Calculated properties

With r²SCAN, we obtain for cubic K2MnH6 in Fm-3m a volume of 14.7 Å³ per atom.
With HSE06, we obtain for monoclinic AgAsO2 in C2 a calculated band gap of 3.62 eV.
With r²SCAN, we obtain for In-site Cd in cubic ZrNi4In in F-43m (sublattice concentration 1/4) a lattice constant a of 6.855 Å, a mean distance from the doped site to its 16 nearest neighbours of 2.869 Å and a change in volume per atom of -0.293 %.
Calculations on AcTlSe2 in R-3m with BEEF-vdW yield a mean electron effective mass of 0.24 electron masses.
With rVV10, we obtain for a two-dimensional structure of monoclinic NpSeO5 in P21/m (thickness of 2 layers) (remark: doubtful: the run may have ended in a false, metastable or unconverged electronic or spin state) an electron affinity of 5.81 eV.
Calculations on a neutral Cs vacancy defect (11-fold site) in orthorhombic Cs2Sb in Pnma (48 atoms per supercell) with r²SCAN (remark: doubtful: the result may have an error that comes from the set-up or the analysis) yield a largest spin moment on one atom of 0.063 μB.
Calculations on hexagonal Cr2WMoN4(11-20) surface in P-6m2 (t_film = 4.2 Å) with PBEsol+DMFT yield a largest lasting moment of a d shell in the paramagnet of 0.806 μB, a largest instantaneous moment of a d shell of 2.126 μB and a mass enhancement of the quasiparticles of 1.609.
Calculations on O-site Cl in rhombohedral Sc2AsO in R-3m (25% Cl doping) with LDA yield a density of states within about 0.4 eV of the Fermi level of 0.418 states/eV per atom.